NiPdSn$_{2}$ in Pmc2$_{1}$, under uniaxial strain of -1.5% in the [010] direction / DFT-PBEsol / longest Sn–X distance (X = first-shell neighbor): 2.872 Å / ⟨ε$_{⊥}$⟩: 0.539 %